First-principles data

Q: What does Stillinger-Weber (force field) give for Cd2Zn2S3Se (P3m1)?
A: The volume is 23 Å³ per atom.

Task: estimate the PBEsol result for ordered Ta<sub>0.25</sub>Nb<sub>0.75</sub>C (Pmmm) (+3% uniaxial strain along [001]).
Answer: volume 11 Å³ per atom

Task: estimate the PBEsol result for Na<sub>2</sub>Li<sub>2</sub>TeSe (R3m).
Answer: formation energy -1.0 eV per atom

Q: What does PBEsol give for a 2D sheet of Hf<sub>2</sub>Zr<sub>2</sub>Se<sub>4</sub>Te<sub>3</sub>S (-1% uniaxial strain along a shortest lattice vector) (remark: doubtful)?
A: The work function is 5.0 eV.

Q: What does PET-OMat-S (machine-learned potential) give for CaCo<sub>4</sub>O<sub>8</sub> (R-3m) (-1% uniaxial strain along [0001])?
A: The energy relative to the unstrained cell is 0.416 meV/atom and the uniaxial stress, positive in tension is -1.097 GPa.

Q: What does PET-OMat-S (machine-learned potential) give for ordered Hf<sub>0.5</sub>Zr<sub>0.5</sub>O<sub>2</sub> (P2<sub>1</sub>/m) (-0.5% uniaxial strain along [100])?
A: The energy relative to the unstrained cell is 0.230 meV/atom and the uniaxial stress, positive in tension is -1.303 GPa.

In experiments on Ga0.5In0.5As (alloy), the band gap is 0.8 eV (polycrystal, 100 K, direct, n = 5e16 to 2.5e18 cm-3, photoconductivity).
Task: estimate the PBEsol result for ordered Ga<sub>0.5</sub>In<sub>0.5</sub>As (P3m1).
Answer: calculated band gap 0.0 eV

Q: What does PBEsol give for GaSb11 (Cm) (remark: doubtful)?
A: The density of states within about 0.4 eV of the Fermi level is 0.362 states/eV per atom.